Simulation summary

compound & system & functional & remark & lowest principal value of the force dipole tensor (positive when it dilates the crystal) [eV] & P$_2$, elastic dipole tensor eigenvalue with P$_1$ ≤ P$_2$ ≤ P$_3$ (positive for expansion) [eV] & largest principal value of the elastic dipole tensor (positive for lattice expansion) [eV] \\
\hline
hexagonal close-packed Ru & substitutional Al atom (Al$_{\mathrm{Ru}}$) & PBEsol & this method missed its lab check & 0.5 & 0.5 & 3.9 \\